First-principles data

Calculations on an O interstitial paired with Zr substituting for Hf in monoclinic hafnia (space group #14) (charge -1, spin 1/2, about C1 symmetry, nucleus: O with 1 O at 2.03 Å and 3 Hf at 2.08 to 2.20 Å, 2.03 Å from the atom with the most spin) with HSE06 (remark: this charge is never the stable one) yield a principal ¹⁷O hyperfine value (smallest in size) of 11.1 MHz, a principal ¹⁷O hyperfine value (middle in size) of 11.7 MHz, a principal ¹⁷O hyperfine value (largest in size) of -183 MHz and a core-polarization part of the isotropic ¹⁷O hyperfine coupling of 56.3 MHz.
With HSE06 on r²SCAN geometries, we obtain for one impact of a neutral 25 eV Ar atom on single-silanol α-cristobalite SiO2(101) (4.9 nm⁻²) dosed with 2.5 nm⁻² HF (incident along the normal, aimed at a point 0.1 Å from the highest Si atom, on a line that passes 0.65 Å from F 0.4 Å above the top and 0.10 Å from Si 1.1 Å below the top, slab at 0 K, at the moment of the greatest force on the projectile) (remark: not checked against measurements; one trajectory, not a mean) a potential energy (relative to the slab at rest and the projectile far away) of 8.13 eV.